reaction TaI5* + H* → TaI4* + HI* on Al-terminated Al3Ta(110) precovered with 17.2 H per nm², supercell area of 1.4 nm² by harmonic transition-state theory on RPBE//rev-vdW-DF2 (remark: the surface itself rearranges; it may split as it lands; the barrier may be too high, as the path starts above the reactants' lowest state; the layer rearranges into a higher form than its reference, and a lower one may exist; the search may have missed a lower arrangement of the layer; may include a further rebuilding of the surface; the path's real top is probably higher; only an estimate, as no saddle converged; may be too fast, as any rise to the separated fragments isn't counted) → log10 of the forward rate constant in site⁻¹ s⁻¹ at 200 °C and unit coverages -21.1, log10 of the forward rate constant in site⁻¹ s⁻¹ at 300 °C and unit coverages -15.1, log10 of the forward rate constant in site⁻¹ s⁻¹ at 400 °C and unit coverages -10.8
loss of one H atom from adsorbed CH2CHNCH2 to the surface, forming CH2CHNCH* and H*, on Al-terminated NiAl(100) by harmonic transition-state theory on RPBE//rev-vdW-DF2 → 200 °C forward rate constant, log10(k/s⁻¹) 2.9, 300 °C forward rate constant, log10(k/s⁻¹) 4.7, 400 °C forward rate constant, log10(k/s⁻¹) 5.9, 300 °C reverse rate constant per site at unit coverages, log10(k/s⁻¹) 7.2, log10 of the reactive sticking probability at 300 °C 0.0
reaction Rh(EtCp)(chd)* + O* → Rh(cyclo[C(CHCH3)CHCHCHCH])(chd)* + OH* on Rh(111) precovered with 7.6 O per nm², 1.57 nm² cell, chd: 1,3-cyclohexadiene by harmonic transition-state theory on RPBE//rev-vdW-DF2 (remark: the layer rearranges into a lower form than its reference; includes a transfer of charge that depends on the cell, and is probably overstated; the layer has a lower arrangement that the search missed; the search may have missed a lower arrangement of the layer; may be too fast, as any rise to the separated fragments isn't counted) → log10 of the forward rate constant in site⁻¹ s⁻¹ at 200 °C and unit coverages 3.8, log10 of the forward rate constant in site⁻¹ s⁻¹ at 300 °C and unit coverages 5.5, log10 of the forward rate constant in site⁻¹ s⁻¹ at 400 °C and unit coverages 6.6
reaction Hf(CH3)2Cp2* → Hf(CH3)2(Cp)* + (Cp)* on Hf/N-terminated HfN(100) by harmonic transition-state theory on rev-vdW-DF2 (remark: this method missed its lab check on barriers; an adsorbed state has a lower form, perhaps behind a barrier; the saddle is mainly another motion than the bond's breaking) → 200 °C forward rate constant, log10(k/s⁻¹) 2.4, 300 °C forward rate constant, log10(k/s⁻¹) 4.1, 400 °C forward rate constant, log10(k/s⁻¹) 5.4
the reaction Ru(cod)(CO)3* → Ru(cyclo[CCH2CH2CHCHCH2CH2CH])(CO)3* + H* on Ru(0001) precovered with 1.3 cod per nm², 1.59 nm² cell, cod: 1,5-cyclooctadiene by harmonic transition-state theory on r2SCAN+rVV10//rev-vdW-DF2 (remark: the same calculation in rev-vdW-DF2 missed its lab check on clean surfaces' barriers; an adsorbed state may be short-lived; only an estimate, as no saddle converged; may be too fast, as any rise to the separated fragments isn't counted) → 200 °C forward rate constant, log10(k/s⁻¹) 8.1, 300 °C forward rate constant, log10(k/s⁻¹) 8.9, 400 °C forward rate constant, log10(k/s⁻¹) 9.5
reaction Ir(EtCp)(chd)* → Ir(EtCp)* + chd* on Ir(211) precovered with 7.7 CO per nm², 1.82 nm² cell, chd: 1,3-cyclohexadiene by harmonic transition-state theory on RPBE//rev-vdW-DF2 (remark: an adsorbate's ring lies on the surface, and has nearly left its metal; the barrier may be far too high, as the path may not begin at the reactant's lowest pose; the saddle has no imaginary mode on a rigid slab; may be too fast, as any rise to the separated fragments isn't counted; the reactant is unbound in this method, so this means little) → 200 °C forward rate constant, log10(k/s⁻¹) 5.4, 300 °C forward rate constant, log10(k/s⁻¹) 7.0, 400 °C forward rate constant, log10(k/s⁻¹) 8.1
reaction Al(C2H5)2(acac)* → Al(C2H5)2* + acac* on Al-terminated Ni2Al3(10-11), acac: acetylacetonate by harmonic transition-state theory on RPBE//rev-vdW-DF2 (remark: no saddle was found on the path) → 200 °C forward rate constant, log10(k/s⁻¹) 4.8, 300 °C forward rate constant, log10(k/s⁻¹) 6.6, 400 °C forward rate constant, log10(k/s⁻¹) 7.8, 300 °C reverse rate constant per site at unit coverages, log10(k/s⁻¹) 8.9, log10 of the reactive sticking probability at 300 °C -6.8
the reaction SiCl3CH3* → SiCl2CH3* + Cl* on Co/Si-terminated CoSi2(110) by harmonic transition-state theory on RPBE//rev-vdW-DF2 (remark: the reactant is unbound in this method, so this means little) → 200 °C forward rate constant, log10(k/s⁻¹) 1.3, 300 °C forward rate constant, log10(k/s⁻¹) 3.1, 400 °C forward rate constant, log10(k/s⁻¹) 4.4